First-principles data

formula & space group & system & functional & formation energy E$_{f}$ [eV] \\
\hline
ordered AlP$_{0.5}$As$_{0.5}$ & #115 & neutral P on the As site, supercell size: 32 atoms, reference: pure elements & PBE+D3(BJ) & -0.35 \\
ordered PbZr$_{0.5}$Ti$_{0.5}$O$_{3}$ & #99 & neutral Ti self-interstitial, supercell size: 30 atoms, reference: pure elements & DFT-PBE & 2.14 \\